{"formula": "ordered Sn₀.₅Ge₀.₅F₃", "sg": "Fm3̄m, #225", "case": "(111) slab, half a layer of Sn termination above 3 F, from the bulk band edges", "xc": "DFT-r2SCAN", "electron affinity [eV]": 3.11}
{"formula": "molybdenum trifluoride", "sg": "R3̄c, #167", "case": "(101̄4) slab, F termination above MoF, from the bulk band edges", "xc": "DFT-HSE06", "electron affinity [eV]": 3.23}